DFT results

Compound; Case; Method; Result
gaseous Sn(NHMe)(NEtMe)⁻; doublet, anion of: (ethylmethylamido)(methylamido)tin; ωB97X-D3(BJ); "minimum center–ligand bond length r(Sn–N) 2.123 Å; maximum centre-to-ligand Sn–N distance 2.130 Å; N–Sn–N angle 91 deg"
gaseous Sn(NHMe)4⁻; doublet, anion of: tetrakis(methylamido)tin; ωB97X-D3(BJ); "minimum center–ligand bond length r(Sn–N) 2.085 Å; maximum centre-to-ligand Sn–N distance 2.187 Å; minimum N-Sn-N angle 90 deg; maximum N-Sn-N angle 174 deg"